## CuCoS2 in P21/m
LDA results
heat of formation: -0.45 eV per atom

## IrSn4 in P4/nbm
SCAN+rVV10 results
remark: doubtful: it includes the strain energy of another functional's geometry
heat of formation: -0.18 eV per atom

## TaFePt2 in I4/mmm, (100) surface, 7.7 Å film
rev-vdW-DF2 results
remark: doubtful: it includes the strain energy of another functional's geometry
surface energy per unit area: 2.89 J m⁻²

## Ta2MnFe in P4/mmm, (110) surface, 4.3 Å film
HSE06 results
net spin moment: 0.66 Bohr magnetons per atom

## InGaS3 in Cmc21, sheet, 1 layer
HLE17 results
electron effective mass m*: 0.44 m0

## ordered Sc0.4Ga0.2Al0.4N in R-3m, neutral Al antisite on the Ga site (Al_{Ga}), 40-atom cell, from the pure elements
AM05 results
remark: doubtful: it includes the strain energy of another functional's geometry
energy of formation: -2.29 eV

## Y6Bi3TeSe2 in C2/m, (010) surface, 19.2 Å film
BEEF-vdW results
remark: doubtful: it includes the strain energy of another functional's geometry
surface energy per unit area: 0.90 J m⁻²

## GaAl5N5P in R3
r²SCAN0 results
calculated widest gap in the density of states around EF: 4.355 eV
calculated HOMO-LUMO gap: 4.355 eV

## V4Al5 in I4/mmm, (001) surface, 7.1 Å film
rev-vdW-DF2 results
remark: doubtful: it includes the strain energy of another functional's geometry
surface energy per unit area: 1.87 J m⁻²

## ordered Y3Sc0.5Al0.5N4 in R-3m, neutral vacancy on the Y sublattice (V_{Y}) (site 1 of 3), 48-atom cell
PBEsol results
remark: doubtful: the cell isn't fully relaxed
total spin magnetic moment of the cell: 1.112 μ_B
largest local magnetic moment (spin contribution): 0.178 μ_B

## MnAg3S4 in I-42m, (100) surface, 8.4 Å film
r2SCAN results
density of states within about 0.2 eV of the Fermi energy: 0.364 states/eV per atom
DOS spin polarization near EF: 83.06 %
largest local magnetic moment (spin contribution): 3.275 μ_B

## ordered Ag8Si0.5Ge0.5 in C2/m
vdW-DF3-opt1 results
remark: doubtful
density of states within about 0.4 eV of the Fermi energy: 0.265 states/eV per atom